Calculated properties

formula & symmetry & system & method & remark & result & lab value \\
\hline
ordered In$_{0.4}$Al$_{0.6}$P & I$\bar{4}$m2, no. 119 & - & PBEsol & - & orientationally averaged refractive index in the long-wavelength limit 3.049 & - \\
BeMgSe$_2$ & Cm, no. 8 & - & PBEsol & - & orientationally averaged refractive index in the long-wavelength limit 2.349 & - \\
CaPbF$_4$ & P4/mmm, no. 123 & - & PBEsol & - & orientationally averaged refractive index in the long-wavelength limit 1.701; birefringence Δn (n$_e$ − n$_o$) -0.017 & - \\
ZnLiRbO$_2$ & P3m1, no. 156 & - & PBEsol & - & orientationally averaged refractive index in the long-wavelength limit 1.972 & - \\
LiAlS2 & P3m1 & - & PBEsol & - & orientationally averaged refractive index in the long-wavelength limit 2.309; birefringence Δn (n$_e$ − n$_o$) -0.279 & - \\
Cu$_3$CsS$_2$ & P$\bar{3}$m1, no. 164 & - & PBEsol & - & orientationally averaged refractive index in the long-wavelength limit 2.318 & - \\
SrZnOTe & P63mc & - & PBEsol & - & orientationally averaged refractive index in the long-wavelength limit 2.507 & - \\
NaBeP & P4/nmm & - & PBEsol & - & orientationally averaged refractive index in the long-wavelength limit 2.750 & - \\
YCsTe$_2$ & P6$_3$/mmc, no. 194 & - & PBEsol & - & orientationally averaged refractive index in the long-wavelength limit 2.628 & - \\
Nb$_2$SrO$_6$ & C2/m, no. 12 & - & PBEsol & - & orientationally averaged refractive index in the long-wavelength limit 2.043 & - \\
AgCa$_2$O$_6$I & R3, no. 146 & +3% uniaxial strain along [1-100] & r2SCAN & - & orientationally averaged refractive index in the long-wavelength limit 1.942 & - \\
Al$_2$GaScN$_4$ & P2/m, no. 10 & - & PBEsol & - & orientationally averaged refractive index in the long-wavelength limit 2.720 & - \\
MoZnO$_4$ & P2$_1$/c, no. 14 & -0.5% biaxial strain in the (001) plane & r2SCAN & - & orientationally averaged refractive index in the long-wavelength limit 1.521 & - \\
TiAg$_4$Se$_4$ & I$\bar{4}$2m, no. 121 & - & PBEsol & - & orientationally averaged refractive index in the long-wavelength limit 3.021 & - \\
La$_4$Se$_3$O$_4$ & Amm2, no. 38 & -2.4% biaxial strain in the (010) plane, other dimensions held & PBEsol & doubtful & orientationally averaged refractive index in the long-wavelength limit 3.454 & - \\
LiNaK$_2$S$_2$ & P$\bar{4}$m2, no. 115 & - & PBEsol & - & orientationally averaged refractive index in the long-wavelength limit 1.910; birefringence Δn (n$_e$ − n$_o$) -0.009 & - \\
V$_2$MgO$_6$ & C2/m, no. 12 & -1.6% biaxial strain in the (001) plane & r2SCAN & - & orientationally averaged refractive index in the long-wavelength limit 1.981 & - \\
AlInO$_3$ & R32, no. 155 & - & PBEsol & - & orientationally averaged refractive index in the long-wavelength limit 2.044; birefringence Δn (n$_e$ − n$_o$) -0.077 & - \\
SrBaNBr & R3m, no. 160 & - & PBEsol & - & orientationally averaged refractive index in the long-wavelength limit 2.364 & - \\
hexagonal GaN & - & +2% biaxial strain in the (11-20) plane & r2SCAN & - & orientationally averaged refractive index in the long-wavelength limit 2.363 & unstrained GaN (wurtzite, P63mc): refractive index = 2.4 (at 555 nm, 300 K) \\
BiCsSTe & R3m, no. 160 & - & PBEsol & - & orientationally averaged refractive index in the long-wavelength limit 3.145 & - \\
lithium niobate-type TiMgO$_3$ & - & - & PBEsol & - & orientationally averaged refractive index in the long-wavelength limit 2.268; birefringence Δn (n$_e$ − n$_o$) -0.115 & TiMgO3 (geikielite (hexagonal), R-3): refractive index = 2.19 (mean index) \\
YNaSSe & R3m, no. 160 & - & PBEsol & - & orientationally averaged refractive index in the long-wavelength limit 2.417; birefringence Δn (n$_e$ − n$_o$) -0.345 & - \\
SrSiN$_2$ & I$\bar{4}$2d, no. 122 & - & PBEsol & - & orientationally averaged refractive index in the long-wavelength limit 2.281; birefringence Δn (n$_e$ − n$_o$) -0.081 & - \\